Rb3TlU2Te6 (C2/m)
functional: r²SCAN+rVV10
electrons per atom (filled shells, U 5f): 2.9
band centre from the valence band top (filled shells, U 5f): -0.61 eV
electrons per atom (filled shells, Te 5s): 1.7
band centre from the valence band top (filled shells, Te 5s): -10.18 eV
electrons per atom (filled shells, Te 5p): 4.6
band centre from the valence band top (filled shells, Te 5p): -1.75 eV

gurimite (barium orthovanadate)
functional: r2SCAN
electrons per atom (filled shells, Ba 5p): 5.9
band centre from the valence band top (filled shells, Ba 5p): -10.06 eV
electrons per atom (filled shells, V 3d): 3.0
band centre from the valence band top (filled shells, V 3d): -2.58 eV
electrons per atom (filled shells, O 2p): 5.0
band centre from the valence band top (filled shells, O 2p): -1.55 eV

C8H4Br6 (C2/c)
functional: r²SCAN+rVV10
electrons per atom (filled shells, C 2p): 3.0
electrons per atom (filled shells, H 1s): 0.7
band centre from the valence band top (filled shells, H 1s): -5.40 eV
electrons per atom (filled shells, Br 4p): 5.0
band centre from the valence band top (filled shells, Br 4p): -1.77 eV

BaSr2CaNi (P4/mmm)
functional: r2SCAN
electrons per atom (filled shells, Ba 5p): 6.0
band centre from the Fermi level (filled shells, Ba 5p): -14.86 eV
electrons per atom (filled shells, Ni 3d): 9.2
band centre from the Fermi level (filled shells, Ni 3d): -1.35 eV

K2NbSi6O15 (P-1)
functional: r2SCAN
electrons per atom (filled shells, K 3p): 6.0
band centre from the valence band top (filled shells, K 3p): -14.92 eV
electrons per atom (filled shells, Nb 4d): 2.8
band centre from the valence band top (filled shells, Nb 4d): -5.12 eV
electrons per atom (filled shells, Si 3p): 0.9
band centre from the valence band top (filled shells, Si 3p): -8.31 eV

HfCl4 (C2/c)
functional: r²SCAN+rVV10
electrons per atom (filled shells, Hf 5d): 2.4
electrons per atom (filled shells, Cl 3p): 5.3
band centre from the valence band top (filled shells, Cl 3p): -1.68 eV

Cs3SbCl7 (P4/mbm)
functional: r²SCAN+rVV10
electrons per atom (filled shells, Cs 5p): 6.0
band centre from the valence band top (filled shells, Cs 5p): -7.32 eV
electrons per atom (filled shells, Sb 5s): 1.7
band centre from the valence band top (filled shells, Sb 5s): -9.00 eV
electrons per atom (filled shells, Sb 5p): 2.1
electrons per atom (filled shells, Cl 3p): 5.5

Sc4CuAl3 (P4/mmm)
functional: r2SCAN
electrons per atom (filled shells, Sc 3d): 1.9
band centre from the Fermi level (filled shells, Sc 3d): -1.77 eV
electrons per atom (filled shells, Cu 3d): 9.7
band centre from the Fermi level (filled shells, Cu 3d): -3.33 eV
electrons per atom (filled shells, Al 3p): 2.5
band centre from the Fermi level (filled shells, Al 3p): -2.50 eV